cubic ordered In0.25Al0.75Sb [P-43m, No. 215]
functional: GW (G0W0 from HSE06)
theoretical direct gap Eg,dir: 1.607 eV

orthorhombic Ba1 Mg1 Sr1 Te3 [Cmcm, No. 63]
functional: DD-PBE0
theoretical direct gap Eg,dir: 2.796 eV

orthorhombic Cs1 H1 Sn1 [Ama2, No. 40]
functional: evGW@r²SCAN
theoretical direct gap Eg,dir: 1.813 eV

rhombohedral C2 Si1 Ti1 [R3m, No. 160], at 1.5 GPa
functional: DFT-HSE06
theoretical direct gap Eg,dir: 2.218 eV

ZnSiO3 ilmenite, -0.75% uniaxial strain along [1-100]
functional: optB88-vdW
theoretical direct gap Eg,dir: 4.214 eV

triclinic N1 O1 S2 [P-1, No. 2], at 2 GPa
functional: HSE06+D3(BJ)
theoretical direct gap Eg,dir: 3.260 eV

Cd3Nb2O8 [C2/m]
functional: DD-RSH-CAM
theoretical direct gap Eg,dir: 6.208 eV

Sr2AlVO6 [Fm-3m]
functional: OFR2
theoretical direct gap Eg,dir: 1.417 eV